Within DFT-r2SCAN, Sc2Cr4Al3C3 (C2/c) is found to have an electrons per atom (filled shells, Sc 3d) of 1.8, a band centre from the Fermi level (filled shells, Sc 3d) of -2.49 eV, an electrons per atom (filled shells, Cr 3d) of 5.1, a band centre from the Fermi level (filled shells, Cr 3d) of -2.43 eV, an electrons per atom (filled shells, Al 3p) of 2.4 and a band centre from the Fermi level (filled shells, Al 3p) of -3.31 eV.

Cu6AgSn (P-6m2) was studied in DFT-r2SCAN, where its electrons per atom (filled shells, Cu 3d) equals 9.8, its band centre from the Fermi level (filled shells, Cu 3d) equals -3.16 eV, its electrons per atom (filled shells, Ag 4d) equals 9.8, its band centre from the Fermi level (filled shells, Ag 4d) equals -5.33 eV, its electrons per atom (filled shells, Sn 5s) equals 1.5 and its band centre from the Fermi level (filled shells, Sn 5s) equals -8.33 eV.

ordered CaZn2In0.5Ga1.5 (P-4m2) was studied in DFT-r2SCAN, where its electrons per atom (filled shells, Ga 4s) equals 1.5, its band centre from the Fermi level (filled shells, Ga 4s) equals -6.38 eV, its electrons per atom (filled shells, Ga 4p) equals 3.2 and its band centre from the Fermi level (filled shells, Ga 4p) equals -2.51 eV.

Within DFT-r2SCAN, BiTiS2 (R-3m) is found to have an electrons per atom (filled shells, Bi 6s) of 1.9, a band centre from the Fermi level (filled shells, Bi 6s) of -11.00 eV, an electrons per atom (filled shells, Bi 6p) of 2.8, a band centre from the Fermi level (filled shells, Bi 6p) of -3.20 eV, an electrons per atom (filled shells, Ti 3d) of 2.8 and a band centre from the Fermi level (filled shells, Ti 3d) of -3.21 eV.

Within r2SCAN+rVV10, TlAg2RuCl8 (P2/m) is found to have an electrons per atom (filled shells, Tl 6s) of 1.2, a band centre from the valence band top (filled shells, Tl 6s) of -6.64 eV, an electrons per atom (filled shells, Tl 6p) of 1.2, an electrons per atom (filled shells, Ag 4d) of 9.9, a band centre from the valence band top (filled shells, Ag 4d) of -2.66 eV and an electrons per atom (filled shells, Ru 4d) of 6.6.

Within DFT-r2SCAN, Y3ScZn2 (Pmc2_1) is found to have an electrons per atom (filled shells, Y 4d) of 2.4, a band centre from the Fermi level (filled shells, Y 4d) of -1.39 eV, an electrons per atom (filled shells, Sc 3d) of 1.8, a band centre from the Fermi level (filled shells, Sc 3d) of -1.05 eV, an electrons per atom (filled shells, Zn 3d) of 9.9 and a band centre from the Fermi level (filled shells, Zn 3d) of -7.13 eV.

Within r2SCAN+U, ZrMoO4 (C2/m) is found to have an electrons per atom (filled shells, Zr 4d) of 1.7, a band centre from the valence band top (filled shells, Zr 4d) of -4.56 eV, an electrons per atom (filled shells, Mo 4d) of 3.7, a band centre from the valence band top (filled shells, Mo 4d) of -3.57 eV, an electrons per atom (filled shells, O 2p) of 4.9 and a band centre from the valence band top (filled shells, O 2p) of -3.68 eV.

Within DFT-r2SCAN, Sc2NbRu3 (Cmmm) is found to have an electrons per atom (filled shells, Sc 3d) of 1.8, a band centre from the Fermi level (filled shells, Sc 3d) of -2.08 eV, an electrons per atom (filled shells, Nb 4d) of 4.0, a band centre from the Fermi level (filled shells, Nb 4d) of -2.95 eV, an electrons per atom (filled shells, Ru 4d) of 7.4 and a band centre from the Fermi level (filled shells, Ru 4d) of -2.28 eV.